Calculated properties

formula	symmetry	system	method	average nearest-neighbor outward relaxation at the defect site [Å]	largest displacement of a host atom [Å]
BaSrNb$_2$O$_6$	P4/mmm	neutral vacant oxygen site (Va$_{O}$) (site 2 of 3), simulation box of 30 atoms	PBE	-0.049	0.090
Mo$_2$S$_3$Se	P3m1	neutral sulfur antisite on the molybdenum site (S$_{Mo}$) (next to 6 S), simulation box of 24 atoms	PBE+D3(BJ)	0.036	0.136
Sn3SiGe4	P3m1	neutral Sn-on-Si antisite, 32-atom cell	PBE	0.148	0.168
MoAl$_5$	R-3c	neutral vacant aluminum site (Va$_{Al}$) (next to 9 Al and 3 Mo), simulation box of 48 atoms	r2SCAN	-0.043	0.124